[r2SCAN] B_Si in the vicinity of the Si4O5N2/Si(001) interface, located in Si, interface 1 at a distance of 7.7 Å (remark: one site in one model; shallow levels aren't counted): Fermi-level-independent charge state within the band gap of Si = -1 e
[CCSD(T) with measured sublimation enthalpies and rev-vdW-DF2's formation energy of the solid] reaction MoBr4(gas) + 12 SiHCl3(gas) ⟶ MoSi2(solid) + 4 SiBrCl3(gas) + 6 SiCl4(gas) + 6 H2(gas): ΔH_298K for the reaction = -4.60 eV